Computed values

evGW0@r2SCAN run on 4H-tin disulfide, +4.5% biaxial strain in the (0001) plane finished: calculated minimum direct band gap = 1.898 eV [experimental value: unstrained SnS2 (CdI2 type (C6), P-3m1): smallest direct gap = 2.88 eV (direct transition, optical absorption)]
SCAN+rVV10 run on rhombohedral ScAuO2 [R-3m, no. 166] finished: calculated E_gap = 1.99 eV